Simulation summary

Task: estimate the rigid-ion Morse (force field) result for rutile GeO2 (100) (6.6 Å film).
Answer: surface energy per unit area 2.10 J m⁻²

Q: What does GGA-PBEsol give for La2FeSnO6 (lanthanum iron tin oxide) [R-3, #148] (remark: not the ground state)?
A: The maximum local spin moment is 3.417 μ_B.